Simulation summary

formula	functional	remark	result
amorphous ZrNbOx (Zr:Nb = 53:47)	r2SCAN with HSE06's shift	a learned potential made the glass	calculated Tauc-plot optical bandgap 4.26 eV; n(633 nm) 2.236
amorphous Ge–Sb–P–Se (7 at.% Ge, 26 at.% Sb, 12 at.% P and 55 at.% Se)	r2SCAN+rVV10	a learned potential made the glass	density 4.679 g cm⁻³; modulus of elasticity 18.7 GPa; average coordination number 2.58; avg. bond length 2.520 angstrom; formation energy per atom (E_form) -0.133 eV atom⁻¹